DFT results

CH3OH adsorbed on Mo(321) precovered with 9.0 CO per nm², 1.11 nm² cell by rev-vdW-DF2 (remark: the layer has a lower arrangement that the search missed; the search may have missed a lower arrangement of the layer) => net atoms-in-molecules (AIM) charge of the adsorbate 0.09 e, Δφ on adsorption -0.60 eV, highest unscaled harmonic adsorbate frequency ω<sub>max</sub> 3092 cm⁻¹
Al(N(CH3)2)(EtCp) adsorbed on Al-terminated NiAl(100) by rev-vdW-DF2 (remark: an adsorbate's ring lies on the surface, and has nearly left its metal) => net atoms-in-molecules (AIM) charge of the adsorbate -3.10 e, work function change upon adsorption at one adsorbate per 1.49 nm² -0.40 eV, highest unscaled harmonic adsorbate frequency ω<sub>max</sub> 3030 cm⁻¹
CHOH adsorbed on Ru(10-15) precovered with 8.9 O per nm², 1.35 nm² cell by rev-vdW-DF2 (remark: the search may have missed a lower arrangement of the layer) => net atoms-in-molecules (AIM) charge of the adsorbate 0.24 e, Δφ on adsorption -0.28 eV, highest unscaled harmonic adsorbate frequency ω<sub>max</sub> 2954 cm⁻¹
CH<sub>2</sub>CHCHCH on Ir(100) by rev-vdW-DF2 => net atoms-in-molecules (AIM) charge of the adsorbate -0.28 e, work function change upon adsorption at one adsorbate per 1.19 nm² -0.69 eV, highest unscaled harmonic adsorbate frequency ω<sub>max</sub> 3029 cm⁻¹